an optimally tuned hybrid with spin-orbit coupling gives CaMg2Zr3N6 (R3m) a computed E_gap of 1.62 eV.
G₀W₀@r2SCAN (with r2SCAN's spin-orbit coupling added) predicts that CCl2LaSc (P21/m, monoclinic) has a computed min. direct gap (G0W0, incl. SOC) of 1.80 eV and a computed E_g,dir − E_g (G0W0+SOC) of 0.02 eV.
r2SCAN+rVV10 gives Bi15GdSSe16Te15 (P1, triclinic) a mean atomic volume of 31.2 Å³ per atom.
DFT-r2SCAN gives As5CaGe2Ni9Rh3 (Pm, monoclinic) a formation energy per atom of -0.43 eV atom⁻¹.
DFT-HSE06 gives GaN4PZn2 (Pc, monoclinic) a computed E_gap of 4.05 eV.
DFT-r2SCAN predicts that the (110) surface of TiFeCoAl (F-43m) (no spin) has a surface formation energy of 2.98 J/m².
r2SCAN+rVV10 gives FHfO3Sc (P21/c, monoclinic) a mean atomic volume of 11.4 Å³ per atom.
DFT-HSE06 predicts that Bi2Mg4O9 (P-3c1, trigonal) has a computed E_gap of 2.85 eV.
DFT-r2SCAN predicts that LiAg24Sr7F48 (Cmm2) has a density of 5.13 g/cc, a formation energy ΔE_cp relative to the most competing phases of 63 meV/atom and an E_coh per atom of 3.59 eV atom⁻¹.
DFT-HSE06 predicts that Mg2S3Zn (Cc, monoclinic) has a computed lowest direct bandgap of 4.16 eV.
DFT-r2SCAN predicts that SrCa3O4 (Pm-3m) has a r2SCAN high-frequency relative permittivity of 3.53.
DFT-r2SCAN predicts that F4La2LiO8Ta2Y (P-1, triclinic) has a mean atomic volume of 13.2 Å³ per atom.
r2SCAN+rVV10 predicts that KSr2Ta4Ru8Sn4 (P4/mmm) has a density of 9.01 g/cc, a formation energy ΔE_cp relative to the most competing phases of 44 meV/atom, an E_coh per atom of 5.97 eV atom⁻¹ and a density of states at the Fermi level of 0.29 per eV per atom.
r2SCAN+U gives nickel dichromate (NiCr2O7) (C2/c, monoclinic) a formation energy per atom of -1.54 eV atom⁻¹.
DFT-r2SCAN predicts that the neutral nitrogen vacancy (V_N) in FN4SiY3 (I4/mcm, tetragonal) has a change in net spin moment caused by a single vacancy of 1 μ_B.
DFT-HSE06 predicts that HMgP (Ama2, orthorhombic) has a computed lowest direct bandgap of 3.13 eV, a density of 1.77 g/cc and a formation energy ΔE_cp relative to the most competing phases of 43 meV/atom.
the study of adsorption in HSE06 (starting from r2SCAN+rVV10's structures) gives the (010) surface plane of P2Pt2SeSi (Pca21, orthorhombic) (slab: large) a ΔE_ads(CO) at the HSE06 level of -1.09 eV.
DFT-HSE06 predicts that B2C4Ca (Amm2, orthorhombic) has a mean atomic volume of 11.3 Å³ per atom.
band alignment in G0W0 (on r2SCAN's bands) gives the (01-15) surface plane of ordered In0.5Ga0.5F3 (R-3, rhombohedral) a quasiparticle ionisation energy (IE) from G_0W_0 of 13.80 eV and an EA (G0W0, most stable surface) of 4.61 eV.
DFT-r2SCAN predicts that AlCu14Sc (Amm2, orthorhombic) has a net magnetization of 0.00 μB/atom.
DFT-r2SCAN gives Hf12SiTi35 (Amm2, orthorhombic) a net magnetization of 0.00 μB/atom.
RPBE gives the (100) surface plane of Ba3OZn (Pnma, orthorhombic) an E_ads(N) from RPBE of -0.76 eV.
r2SCAN+rVV10 gives the (102) surface of Pt2GaAl (P21) a surface formation energy of 1.81 J/m².
DFT-r2SCAN predicts that Rb3CaIO6 (R-3c) has a formation energy per atom of -1.63 eV atom⁻¹.